## zinc-blende GaAs (F-43m), Pd on Ga's site, charge 0, spin 3/2, about Td symmetry, nucleus: As with 4 Ga at 2.45 to 2.46 Å, 10.12 Å from the atom with the most spin, mean of 12 alike
HSE06 hybrid DFT results
remark: the ground state is unsure
C_Q(⁷⁵As): 1.20 MHz
atomic spin population (Voronoi partitioning): 0.008 electrons
spin-up minus spin-down p occupation in the atom's PAW sphere: 0.004 electrons